DFT results

tetragonal TaAs(103)/rhombohedral NaYS2(0001) | r²SCAN+rVV10 with HSE06 band edges (remark: this method failed a lab check: a barrier's change between two metals on one substrate) | Schottky barrier Φn: 2.83 eV | Schottky barrier Φp: 0.350 eV